First-principles data

Crystal  Symmetry  Case  Functional  Distance between titanium and its closest atom in the bulk, charge 0 [Å]  Löwdin partial charge of Ti in the bulk for the 0 charge state [e]  Hirshfeld μ(Ti), bulk site, charge state 0 [μ_B]  ΔV_rel (bulk, q = 0) [Å3]
gallium arsenide  F-43m  Ti substituting for Ga at the As core of a 30° Shockley partial, Burgers vector 1/6⟨112⟩, line along ⟨110⟩, glide plane (111), core structure: glide set, with its core atoms paired along the line, one defect per 16.0 Å of line  r2SCAN meta-GGA  2.51  0.92  0.88  5.9